First-principles data

Sc4Al3N7 (space group R3m, rhombohedral) by HSE -> mean electron mass 0.40 electron masses
TaAu3 (space group Pmmn, orthorhombic) by PET-OMat-S (machine-learned potential) -> volume 17.7 Å³ per atom
MnFe3PtNi (space group Pmm2, orthorhombic) by HSE -> density of states within about 0.2 eV of the Fermi level 0.292 states/eV per atom, spin polarisation near the Fermi level -33.18 %, largest spin moment on one atom 3.707 μB
In2SnC (space group P6_3/mmc, hexagonal) by HSE -> volume 19.7 Å³ per atom
Mo2S2SeTe (space group P3m1, trigonal), biaxial ε∥ = -1%, (0001) plane by LDA -> hole mass (harmonic mean over directions) 1.182 m_e
Ga3Al5P7As (space group R3m) by HSE -> lattice constant a 3.881 Å, lattice constant c 76.07 Å, density 3.192 g/cm³, mean distance to the nearest neighbour 2.370 Å, shortest distance from Ga to its first shell of neighbours 2.369 Å, longest distance from Ga to its first shell of neighbours 2.374 Å
In4Al3N7 (space group R3m, rhombohedral), in the unit cell of Sc4Al3N7 by GGA-PBEsol -> mean electron mass 0.35 electron masses
C16H8Br8GaS4Se8 (space group C2/c, monoclinic) by rVV10 -> density of states within about 0.4 eV of the Fermi level 0.073 states/eV per atom
Ba2Li6In (space group P-3m1, trigonal), +3% strain along the [0001] axis, no transverse cell relaxation by PET-OMat-S (machine-learned potential) -> energy relative to the unstrained cell 2.068 meV/atom, uniaxial stress, positive in tension 0.706 GPa
Y3Te2Se2 (space group C2/m) by PET-OMat-S (machine-learned potential) -> bulk modulus 43 GPa
La4Ti3O12 (space group R-3, rhombohedral), external pressure of 3 GPa by HSE -> change in volume -1.818 %
C4H5IN2O (space group P-1, triclinic), biaxial ε∥ = -3%, (010) plane by N12 -> hole mass (harmonic mean over directions) 3.009 m_e